Computed values

Al2Co3Fe [P4/mmm, No. 123], uniaxial strain ε = +0.5% along [001] | PBEsol+DMFT | highest long-lived on-site d-electron moment in the paramagnetic (PM) phase 2.522 Bohr magnetons | largest instantaneous d-electron local moment 2.748 Bohr magnetons
Sn4Ni2Pt [R-3m, No. 166] | PBEsol+DMFT | highest long-lived on-site d-electron moment in the paramagnetic (PM) phase 0.041 Bohr magnetons | largest instantaneous d-electron local moment 0.958 Bohr magnetons | quasiparticle mass enhancement 1.112
Pd2Co5Mn3 [P3m1, No. 156] | PBEsol+DMFT | highest long-lived on-site d-electron moment in the paramagnetic (PM) phase 2.128 Bohr magnetons | largest instantaneous d-electron local moment 2.832 Bohr magnetons | quasiparticle mass enhancement 2.685
pyrochlore V2Y2O7, under 6 GPa pressure | PBEsol+DMFT | highest long-lived on-site d-electron moment in the paramagnetic (PM) phase 0.979 Bohr magnetons | largest instantaneous d-electron local moment 1.520 Bohr magnetons
MoCoCaSrO6 [P4/n, No. 85] | PBEsol+DMFT | highest long-lived on-site d-electron moment in the paramagnetic (PM) phase 2.790 Bohr magnetons | largest instantaneous d-electron local moment 2.838 Bohr magnetons
NiCoFe5Mn [Immm, No. 71], biaxially strained by -1.5% in the (001) plane | PBEsol+DMFT | highest long-lived on-site d-electron moment in the paramagnetic (PM) phase 2.124 Bohr magnetons | largest instantaneous d-electron local moment 2.797 Bohr magnetons
Fe3Co2 [P-3m1] | PBEsol+DMFT | highest long-lived on-site d-electron moment in the paramagnetic (PM) phase 2.352 Bohr magnetons | largest instantaneous d-electron local moment 2.638 Bohr magnetons
NbSeS [R-3m, No. 166] | PBEsol+DMFT | highest long-lived on-site d-electron moment in the paramagnetic (PM) phase 0.163 Bohr magnetons | largest instantaneous d-electron local moment 1.708 Bohr magnetons | quasiparticle mass enhancement 1.112
NbS [P-6m2, No. 187], biaxially strained by +1% in the (10-10) plane | PBEsol+DMFT | highest long-lived on-site d-electron moment in the paramagnetic (PM) phase 0.111 Bohr magnetons | largest instantaneous d-electron local moment 1.721 Bohr magnetons | quasiparticle mass enhancement 1.122
Ni2CoSe4 [C2/m, No. 12], biaxially strained by +1% in the (010) plane | PBEsol+DMFT | highest long-lived on-site d-electron moment in the paramagnetic (PM) phase 0.247 Bohr magnetons | largest instantaneous d-electron local moment 1.433 Bohr magnetons | quasiparticle mass enhancement 1.366
Zr3PdNi3P4 [Pm] | PBEsol+DMFT | highest long-lived on-site d-electron moment in the paramagnetic (PM) phase 0.044 Bohr magnetons | largest instantaneous d-electron local moment 1.000 Bohr magnetons | quasiparticle mass enhancement 1.101
Co6FeW [I4/mmm, No. 139], lattice parameters set to WFeIr6 values | PBEsol+DMFT | highest long-lived on-site d-electron moment in the paramagnetic (PM) phase 2.882 Bohr magnetons | largest instantaneous d-electron local moment 2.998 Bohr magnetons
ordered VS1.5Se0.5 [P3m1, No. 156] | PBEsol+DMFT | highest long-lived on-site d-electron moment in the paramagnetic (PM) phase 0.492 Bohr magnetons | largest instantaneous d-electron local moment 1.832 Bohr magnetons | quasiparticle mass enhancement 1.488
BaCaRuGaO6 [F-43m] | PBEsol+DMFT (remark: not the ground state) | highest long-lived on-site d-electron moment in the paramagnetic (PM) phase 2.310 Bohr magnetons | largest instantaneous d-electron local moment 2.632 Bohr magnetons
CuCN2 [R-3m, No. 166], uniaxial strain ε = -1.5% along [0001] | PBEsol+DMFT | highest long-lived on-site d-electron moment in the paramagnetic (PM) phase 0.035 Bohr magnetons | largest instantaneous d-electron local moment 0.510 Bohr magnetons | quasiparticle mass enhancement 1.030
SnAlFe6C2 [Fm-3m, No. 225] | PBEsol+DMFT | highest long-lived on-site d-electron moment in the paramagnetic (PM) phase 0.872 Bohr magnetons | largest instantaneous d-electron local moment 1.922 Bohr magnetons | quasiparticle mass enhancement 2.335
Sn2AuNi9 [P4/mmm, No. 123] | PBEsol+DMFT | highest long-lived on-site d-electron moment in the paramagnetic (PM) phase 0.310 Bohr magnetons | largest instantaneous d-electron local moment 1.023 Bohr magnetons | quasiparticle mass enhancement 1.873
V2Ti2Si4As3P [I4mm, No. 107] | PBEsol+DMFT | highest long-lived on-site d-electron moment in the paramagnetic (PM) phase 0.134 Bohr magnetons | largest instantaneous d-electron local moment 1.821 Bohr magnetons | quasiparticle mass enhancement 1.141
B2 AlRu, biaxially strained by -1.6% in the (110) plane | PBEsol+DMFT | highest long-lived on-site d-electron moment in the paramagnetic (PM) phase 0.132 Bohr magnetons | largest instantaneous d-electron local moment 1.398 Bohr magnetons | quasiparticle mass enhancement 1.193
PrMo2Si2C [P4/mmm], -1.5% biaxial strain in the (001) plane | PBEsol+DMFT | highest long-lived on-site d-electron moment in the paramagnetic (PM) phase 0.125 Bohr magnetons | largest instantaneous d-electron local moment 1.717 Bohr magnetons | quasiparticle mass enhancement 1.090
CuFeSi [Cmcm, No. 63], under 16 GPa pressure | PBEsol+DMFT | highest long-lived on-site d-electron moment in the paramagnetic (PM) phase 0.635 Bohr magnetons | largest instantaneous d-electron local moment 1.776 Bohr magnetons | quasiparticle mass enhancement 1.855
SnIn2MnO6 [R3, No. 146] | PBEsol+DMFT | highest long-lived on-site d-electron moment in the paramagnetic (PM) phase 4.848 Bohr magnetons | largest instantaneous d-electron local moment 4.863 Bohr magnetons
Ir4Fe3Si [I4/mmm, No. 139] | PBEsol+DMFT (remark: not the ground state) | highest long-lived on-site d-electron moment in the paramagnetic (PM) phase 2.113 Bohr magnetons | largest instantaneous d-electron local moment 2.530 Bohr magnetons
Pd6AgAl2 [Fmmm] | PBEsol+DMFT | highest long-lived on-site d-electron moment in the paramagnetic (PM) phase 0.017 Bohr magnetons | largest instantaneous d-electron local moment 0.654 Bohr magnetons | quasiparticle mass enhancement 1.024